[HISS] an O vacancy with added F near the interface of amorphous SiO2 on amorphous InGaZnO4, 2.2 Å into the amorphous InGaZnO4 from interface 1 (remark: one site in one model; a lower structure may be missing; not checked against measurements): ΔE_pass relative to F2 molecules, E_F at mid-gap of a-InGaZnO4 (negative = exothermic) = -3.43 eV, passivation reaction energy at the midgap Fermi level of amorphous InGaZnO4, HF consumed and 1/2 H2 formed (negative if exothermic) = -0.39 eV
[HISS] nitrogen substituting for oxygen together with added fluorine near the amorphous Al2O3/amorphous InGaZnO4 interface, 2.5 Å into the amorphous InGaZnO4 from interface 1 (remark: one site in one model; includes a wider rearrangement of the stack; its depth differs with its charge; not checked against measurements): ΔE_pass relative to F2 molecules, E_F at mid-gap of a-InGaZnO4 (negative = exothermic) = -2.38 eV, passivation reaction energy at the midgap Fermi level of amorphous InGaZnO4, HF consumed and 1/2 H2 formed (negative if exothermic) = 0.66 eV